Task: estimate the DD-PBE0 on HSE06 geometries result for B in an interstitial position (B_{i}) in monoclinic HfO2 (charge +2, spin 1/2, about C1 symmetry, nucleus: O with 1 B at 1.44 Å and 3 Hf at 2.20 to 2.31 Å, 1.44 Å from the atom with the most spin) (remark: this charge is never the stable one).
Answer: isotropic ¹⁷O HFCC -17.5 MHz, ¹⁷O anisotropic hfi parameter (A∥ − a)/2 -6.17 MHz and spin-up minus spin-down electron count in the atom's Voronoi cell 0.040 electrons

Q: What does r2SCAN+rVV10 give for Pca2₁ ZrO2 with 12.5% Ga on cation sites and 6.25% F on anion sites (stress-free, one quasi-random Zr28Ga4O60F4 cell)?
A: The mean atomic charge of Ga from Bader analysis is 2.02 e, the mean atomic charge of Zr from Bader analysis is 2.69 e, the mean atomic charge of O from Bader analysis is -1.34 e and the mean atomic charge of F from Bader analysis is -0.80 e.

Q: What does RPBE//rev-vdW-DF2 give for the elementary step CHCCHC* → 2CHC* on the Cu(111) surface?
A: The forward activation barrier from the adsorbed reactant is 1.02 eV.

Task: estimate the HSE06 (partly with r2SCAN force constants) + T-matrix and Boltzmann transport result for O at a substitutional site (OSi) in diamond cubic Si (neutral, O relaxed off the site, like an interstitial beside a vacancy) (remark: the same calculation in r2SCAN missed its lab check; from a small supercell, whose images affect the defect strongly).
Answer: κL at room temperature with 1 × 10¹⁷ defects/cm³ 172 W m⁻¹ K⁻¹, lattice component of the thermal conductivity at room temperature with 1 × 10¹⁸ defects per cm³ 162 W m⁻¹ K⁻¹, lattice thermal conductivity (LTC) with 1 × 10^19 defects/cm^3 at room temperature 121 W m⁻¹ K⁻¹ and phonon thermal conductivity at room temperature and a defect density of 1 × 10²⁰ cm⁻³ 52.7 W m⁻¹ K⁻¹

Q: What does HSE06 on r2SCAN geometries give for InGaZnO4 (R3m) with Nb on 11.1% of the Zn sites (1.4×10²¹ cm⁻³) (crystal with Ga and Zn in separate layers, periodic array of neutral dopants, at the undoped r2SCAN lattice, no spin-orbit coupling) (remark: not checked against measurements; its carriers are neither clearly free nor bound)?
A: The doping-induced valence band edge shift (aligned at the host cores) is -0.176 eV, the fraction of spectral weight preserved at the valence band edge is 66 %, the niobium character of the valence band edge is 0.3 %, the valence-band-edge spin splitting ΔEv (minority − majority) is 0.006 eV, the host-core-aligned shift of the conduction band minimum (CBM) with doping is -0.138 eV and the unfolded spectral weight of the conduction band minimum is 98 %.

Task: estimate the PBE0-D3(BJ) result for gaseous [AgH]2.
Answer: permanent dipole moment 6.73 D, HOMO eigenvalue -6.06 eV, calculated HOMO-LUMO energy gap 3.00 eV, ZPVE 31.1 kJ/mol, standard entropy S° at 298 K 299 J/(mol K) and harmonic ν̃ of the most intense IR band 1072 1/cm

Q: What does RPBE on rescaled rev-vdW-DF2 geometries give for a single P-for-Rh substitution in the uppermost atomic plane of Rh(111) (remark: the same calculation in rev-vdW-DF2 missed its lab check on pure metals)?
A: The ΔE_sub (P from PH3(g) − 3/2 H2(g), Rh to Rh(s)) is -1.13 eV and the ΔE_seg (this site minus the equivalent site at 4.3 Å depth) is -1.26 eV.

Q: What does rev-vdW-DF2 give for HCHO* dissociation to CH2* + O* at the (10-15) surface of ruthenium (remark: this method missed its lab check)?
A: The forward activation barrier from the adsorbed reactant is 0.74 eV and the apparent activation barrier, referenced to the gas-phase reactant is -1.08 eV.

Task: estimate the LC-ωPBE-D3(BJ)/SMD//B3LYP-D4 with no outer waters result for the aqueous conversion of [Ru(C6H4O2)(H2O)4]⁺ (octahedral, doublet, ligand bound by 2 phenolic O) to [Ru(C6H5O2)(OH)(H2O)4]⁺ (octahedral, doublet, ligand bound by 1 phenolic O, protonated at phenolic O) (balanced by liquid water; ligand, in any protonation state: catecholate) (remark: not checked against measurements).
Answer: standard Gibbs energy change (ΔG°, 25 °C) 28.2 kJ/mol

Task: estimate the DD-RSH-CAM result for O on P's site in zinc-blende GaP (F-43m) (remark: this method missed its lab check).
Answer: highest stable charge state 1 e and q_min (lowest stable charge state) -1 e

Task: estimate the r2SCAN-D4/SMD//B3LYP-D4 with no outer waters result for the aqueous conversion of [Ru(NH2OH)3(H2O)3]³⁺ (octahedral, doublet, ligand bound by 2 O on N and 1 amine N, protonated at O on N and amine N ×2) to [Ru(NH2OH)3(H2O)3]³⁺ (octahedral, doublet, ligand bound by 1 O on N and 2 amine N, protonated at O on N ×2 and amine N) (ligand, in any protonation state: hydroxylamine) (remark: not checked against measurements).
Answer: standard Gibbs energy change (ΔG°, 25 °C) -4.0 kJ/mol

Task: estimate the r2SCAN+rVV10 result for one CO molecule in non-crystalline SiO2 of normal mass density from a bond-switching simulation (at one cell's bottleneck, in a ring of 8 Si and 8 O atoms, centred 2.01 Å from the nearest atom of the undisturbed glass, closest contact C to O 2.48 Å, at the transition state) (remark: the glass is a bond-switching model).
Answer: ω_harm of the guest (highest mode, fixed host) 2150 1/cm, 2nd highest harmonic frequency from the guest-only partial Hessian 320 1/cm, 3rd highest harmonic frequency of the guest (host atoms fixed) 290 1/cm, ω_harm of the guest (4th highest mode, fixed host) 140 1/cm and ω_harm of the guest (5th highest mode, fixed host) 120 1/cm

Task: estimate the HSE result for Er on the Y site (ErY) in cubic Y2O3 (on the 24d site with 6 O neighbours at a mean 2.28 Å) (remark: this charge state isn't settled).
Answer: closest erbium–oxygen distance, charge state +2 2.21 Å, magnitude of the Er displacement from its lattice site for defect charge +2 0.22 Å, closest erbium–oxygen distance, charge state 0 2.26 Å, magnitude of the Er displacement from its lattice site for defect charge 0 0.01 Å, closest erbium–oxygen distance, charge state -1 2.25 Å and magnitude of the Er displacement from its lattice site for defect charge -1 0.12 Å

Q: What does r2SCAN+rVV10 give for an unsupported 3-cation-layer (111) slab cleaved from ferroelectric o-ZrO2 (Pca21) (polar axis c, in-plane lattice relaxed, with areas as cut, bare, faces named by its polarization as cut) (remark: this method missed its lab check; the film left that phase as it relaxed, and what it became depends on the search)?
A: The bulk-referenced out-of-plane strain between cation planes 1 and 2 (labeled from the face with positive bound polarization charge) is 8.0 % and the bulk-referenced out-of-plane strain between cation planes 2 and 3 (labeled from the face with positive bound polarization charge) is 8.0 %.

Task: estimate the transition-state theory on rev-vdW-DF2//r2SCAN+rVV10 result for the reaction [C5H9O2]* + MoCl5 → Cl* + [C5H9O2]MoCl4* at a full inhibitor layer of pivalic acid (bound by tBuCOOH → C5H9O2* + ½ H2; 3.9 per nm²) on pristine (100) surface of TiN (1.78 nm² cell, gas at 10 Pa) (remark: not checked against measurements; each molecule is taken to wait as the bound ion; from a constrained structure, not a true saddle; the adsorbed precursor is ionized, so this holds only at about one per cell; the final products' energy is unknown; the reference layer relaxed to a lower form; with estimated vibrations).
Answer: log10 of the net rate per site in s⁻¹ at 250 °C, ignoring competing reactions -29.7, log10 of the net rate per site in s⁻¹ at 400 °C, ignoring competing reactions -23.6 and log10 of the net rate per site in s⁻¹ at 550 °C, ignoring competing reactions -19.7

Task: estimate the ωB97M-V/SMD//B3LYP-D4 result for the first intermediate in the aqueous cleavage of the B-O bond of B(OH)2-OB(OH)2 (a cluster model of B2O3) by acid hydrolysis with H3O⁺ (3 further explicit waters, etchant at 1 mol/L, associative path; at this point: adduct).
Answer: B(central)–O(leaving) Wiberg index 0.79, IAO net charge q(B) of the central atom 0.92 e and intrinsic atomic orbital (IAO) charge of the departing oxygen -0.75 e

Q: What does DFT-LDA give for defect-pyrochlore KNbO3 (stress-free) (remark: not checked against measurements; the defect-pyrochlore cell's phonons weren't tested)?
A: The energy above the perovskite phase is 368.0 meV per formula unit.

Task: estimate the PBE0-D3(BJ) result for gaseous Cu(NEt2).
Answer: Cu-N bond distance, center to ligand 1.820 Å, IAO net atomic charge on the central copper atom 0.47 e and QTAIM charge on the central Cu 0.43 e

Task: estimate the dielectric-dependent range-separated hybrid r2SCAN result for Ge on Sn's site in free-standing monolayer 1T-SnSe2 (remark: depends on the cell's size; the defect holds the carrier little better than the perfect sheet does; one charge is never the lowest in HSE06 (negative U); such values missed their lab check).
Answer: (+/0) donor level above the valence band 0.10 eV, (+/0) donor level below the conduction band 2.26 eV and (+1/0) transition level referenced to vacuum -6.95 eV

Q: What does transition-state theory on r2SCAN+rVV10 give for the reaction O-H* + GaMe3 → O-GaMe2* + CH4 (GaMe3 = trimethylgallium) at a full inhibitor layer of (dimethylamino)trimethylsilane (bound by SiMe3(NMe2) + H* → SiC3H9* + C2H7N; 2.7 per nm²), less one molecule per cell, on OH-terminated amorphous Al2O3 (7.2 OH nm⁻²) (1.11 nm² cell, gas at 10 Pa) (remark: not checked against measurements; one patch of a glass that a learned potential made; the slab has a lower form; with estimated vibrations)?
A: The Arrhenius activation energy at 250 °C, relative to the adsorbed state is 0.36 eV, the log10(A / s⁻¹) for the reaction from the adsorbed state at 250 °C is 13.1, the log k (base 10, k in s⁻¹) for the surface reaction from the adsorbed state at 250 °C is 9.7, the log10(k_−1/s⁻¹) for the reverse step at 250 °C is -6.1, the Arrhenius activation energy for desorption of the gaseous product at 250 °C is 0.14 eV and the log10 A (s⁻¹) for desorption of the gaseous product at 250 °C is 12.5.

Q: What does LAK on r2SCAN geometries give for an O atom (bonded to 3 In and 1 Ga; to 2 In and 2 Ga without the defect; 3.97 Å from the defect) at interstitial H (charge +1; as a hydroxyl; nearest metals In at 2.6 Å, In at 2.7 Å, Zn at 2.8 Å, Zn at 3.0 Å and In at 3.1 Å) in low-density amorphous structure of InGaZnO4 at 5.53 grams per cubic centimetre (remark: such values missed their lab check; a learned potential made the glass)?
A: The ¹⁷O quadrupole coupling constant (C_Q) is 2.54 MHz.

Q: What does r2SCAN+rVV10 give for the reaction GeCl2(g) → GeCl2* (addition to dangling bonds; the Ge atom bridges the two sites) at the two atoms of one dimer (bare Ge and bare Ge) on unpassivated, adsorbate-free Ge(001) surface, 2×1 (2.56 nm² cell) (remark: this method missed its lab check on barriers; no saddle was found; the barrier from the intact adsorbed state is unknown)?
A: The activation barrier from the start of the path is 0.00 eV.

Q: What does B2GP-PLYP-D3(BJ)//ωB97X-D3(BJ) give for the gas-phase ion-pair formation e⁻ + Nb(NEt2)2 → Nb(NEt2)⁻ + NEt2⁺ (rearranged) + e⁻ (remark: not checked against measurements; spin-contaminated)?
A: The 0 K thermochemical limit for the reaction is 8.44 eV.

Task: estimate the rev-vdW-DF2 on r2SCAN+rVV10 geometries result for one He atom in hydrogenated amorphous silicon-carbon alloy (a-SiC:H) with 42 at.% H (model composition Si40C44H60) (at one cell's bottleneck, in a ring of 9 Si and 9 C atoms, centred 1.66 Å from the nearest atom of the undisturbed glass, closest contact He to H 1.94 Å) (remark: not checked against measurements; the glass is a bond-switching model).
Answer: permeation activation energy EP (maximum along the most favorable pathway through the glass, measured from the free gas) 0.61 eV and diffusion barrier (highest point on the lowest-barrier path through the glass, relative to the lowest-energy site) 0.68 eV